At the MACE-MPA-0+D3(BJ) (machine-learned potential) level, La2CCl2 (P-3m1) shows a bulk modulus K of 33 GPa.